Simulation summary

| crystal | system | functional | remark | transition-state energy referenced to the vapor-phase reactant [eV] |
|---|---|---|---|---|
| elementary step HCOOH* → HCOO* + H* on Cl-covered Ru(0001) with 5.9 preadsorbed Cl atoms per nm² | periodic surface cell of 1.02 square nanometres | rev-vdW-DF2 | this method missed its lab check on clean surfaces' barriers; any barrier to entering the layer is left out | -0.46 |